First-principles data

We ran HSE06-D3//r2SCAN+rVV10 on Zr(NEtMe)4 adsorbed on bare Cu2O(111) (molecular adsorption, coverage 0.81 nm⁻²) (remark: not checked against measurements; the surface is metastable, as it has a lower form) and found that its adsorption energy (negative if bound) is -3.76 eV.

We ran scalar-relativistic ωB97M-V on an isolated pair of neutral N and Si atoms (lowest electronic state found, relative to the separate atoms) (remark: not checked against measurements; the basis may hold a barely bound electron too tightly) and found that its interaction energy (0.15 Å apart) is 3889.0 eV.

When reacted Cl2 (split into Cl (on Ge) and Cl (on Si)) on Si0.5Ge0.5(100)-(2×1), with one H on each dimer atom (coverage 0.82 per nm²) is calculated with r2SCAN on r2SCAN+rVV10 geometries (remark: one random arrangement of the alloy; other products may be lower), the shift of the vacuum level by the adsorbate (relative to the adsorbate-free surface) is 0.45 eV.

We ran RPBE//rev-vdW-DF2 on the cyclo-C(CHCH2)CHCHCHCHCH adsorption structure on Mo(321) (remark: the same calculation in rev-vdW-DF2 missed its lab check) and found that its adsorption energy (negative if bound) is -1.91 eV and its formation energy (against CH4(g) and H2(g)) is 7.90 eV.

When the (010) 180° DW in polar Pca21-phase HfO2 (with the tetragonal pattern reversed and the polar layers in register, which is locally Pbca, strained across the polar axis by +1.5% along a and 0% along b) is calculated with r2SCAN+rVV10 (remark: not checked against measurements), the calculated band gap (of a single domain, on the supercell's k-mesh) is 4.98 eV, the calculated band gap (with the walls, on the supercell's k-mesh) is 4.88 eV, the valence band edge relative to a single domain's is -0.01 eV and the conduction band edge relative to a single domain's is -0.11 eV.

We ran HSE06-D3(BJ)//r2SCAN+rVV10 on the reaction NH2* + aniline → NHPh* + NH3 on Si(100)-(2×1), with one NH2 and one H on each dimer, and every NH2 on the same side of the row (1.18 nm² cell) (remark: r2SCAN+rVV10 missed its lab check on barriers) and found that its activation barrier (from the adsorbed state) is 1.49 eV and its transition-state energy (relative to the separated reactants) is 0.76 eV.

When an isolated Sc⁰–I⁰ atom pair (lowest-energy state found, with respect to the isolated atoms) is calculated with scalar-relativistic Hartree-Fock (remark: not checked against measurements), the interaction energy (1.2 Å apart) is 90.17 eV, the interaction energy (1.3 Å apart) is 63.23 eV, the interaction energy (1.4 Å apart) is 44.75 eV, the interaction energy (1.5 Å apart) is 31.50 eV, the interaction energy (1.6 Å apart) is 21.95 eV and the interaction energy (1.8 Å apart) is 9.650 eV.

We ran r2SCAN meta-GGA on an O atom (bonded to 1 Ga and 3 Zn at 1.87 to 2.15 Å) in non-crystalline InGaZnO4 formed by cooling at 270 kelvin per picosecond (non-defective cell, melt-quench realization 4) (remark: such values missed their lab check; a learned potential made the glass) and found that its quadrupole coupling C_Q of ¹⁷O is -2.84 MHz and its field-gradient asymmetry η is 0.71.

When an O atom (bonded to 2 In and 2 Zn; 3.94 Å from the defect) at an O vacancy holding two H (charge +2; as one H on metal and a hydroxyl; the missing O was bonded to 3 In; nearest metals In at 1.9 Å, In at 2.1 Å, In at 2.3 Å, In at 3.1 Å and Ga at 3.3 Å) in a-In–Ga–Zn–O with cation ratio In:Ga:Zn = 2:1:1 is calculated with LAK on r2SCAN geometries (remark: such values missed their lab check; a learned potential made the glass), the quadrupole coupling C_Q of ¹⁷O is -1.79 MHz.

We ran r2SCAN with semicore states on an In atom (bonded to 6 O at 2.08 to 2.27 Å) in amorphous indium-zinc oxide (2:1 In:Zn) (non-defective cell, melt-quench realization 1) (remark: such values missed their lab check, which had only other elements; a learned potential made the glass) and found that its quadrupole coupling C_Q of ¹¹⁵In is 129 MHz.

We ran HSE06 hybrid DFT on a Ni interstitial in wurtzite gallium nitride [P63mc] (charge +1, spin 1/2, about Cs symmetry, nucleus: N with 4 Ga at 1.94 to 2.07 Å and 1 Ni at 1.98 Å, 1.98 Å from the atom with the most spin, mean of 2 alike) and found that its isotropic ¹⁴N hyperfine coupling a is 6.45 MHz, its axial ¹⁴N hyperfine coupling b (A∥ = a + 2b) is 1.92 MHz, its quadrupole coupling eQVzz/h of ¹⁴N is 0.83 MHz, its field-gradient asymmetry η is 0.13, its net spin on the atom (in its Voronoi cell) is 0.024 electrons and its net s spin on the atom (in its PAW sphere) is 0.002 electrons.

We ran HSE06 ΔSCF on the mean line of the regular Si atoms inside the amorphous SiO2 in a stack of SiO2 on the polar faces of 4H-SiC (model 3) (remark: one small model of the interface; includes this model's interface dipole) and found that its core-level Si 2p binding energy (from the valence band maximum of 4H-SiC, calibrated to one measured line) is 102.11 eV.

When Pca2₁ Hf0.5Zr0.5O2 with Gd on 12.5% and Nb on 12.5% of the cation sites (zero stress, single Hf12Zr12Gd4Nb4O64 SQS, single domain, axis 1 ∥ long axis, axis 3 ∥ P (fluorite reference)) is calculated with r2SCAN meta-GGA (remark: not checked against measurements), the piezoelectric constant d33,f of a clamped film (along c) is -5.89 pm/V.

When Cu/Cu(111), single adatom at a B-type step with alternating Cu and Zn edge atoms is calculated with DFT (PBEsol) (remark: the same calculation in r2SCAN+rVV10 missed its lab check on metal adatoms; the added element's arrangement is assumed), the adsorption energy at the step's foot, from the free atom (negative if bound) is -3.762 eV.

We ran harmonic transition-state theory on RPBE//rev-vdW-DF2 on the dissociation of adsorbed CO2 into adsorbed CO and O on Ru(0001) and found that its log10 of the backward rate constant in s⁻¹ (300 °C, per site at unit coverages) is -1.8 and its log10 of the reaction probability per collision from the gas (300 °C) is -7.4.

We ran DD-PBE0 on HSE06 geometries on a pair made of a C-site vacancy and a Mg substitutional on Si in 4H-silicon carbide [P63mc] (4H, charge state -1, S = 1/2, hexagonal C and quasi-cubic Si sites, approximately Cs symmetry) and found that its net spin on all the C atoms is 0.26 electrons, its net spin on all the Mg atoms is 0.03 electrons and its net spin on all the Si atoms is 0.71 electrons.